DFT results

FrAuUTe3 (francium gold uranium telluride) (Cmcm); r2SCAN+rVV10; electron density of states mass 3.2 m_e; effective density of conduction states at 300 K 1.4e+20 per cm³; distance to the next conduction band of its spin 0.14 eV; hole mass 4.9 m_e; hole density of states mass 6.9 m_e; effective density of valence states at 300 K 4.6e+20 per cm³
C7H7NO2 (P21); r2SCAN+rVV10 shifted to the HSE06 gap; refractive index at 589 nm (at 29° from a) 1.50; refractive index at 589 nm (at 26° from c) 1.92; refractive index at 589 nm (along b) 1.92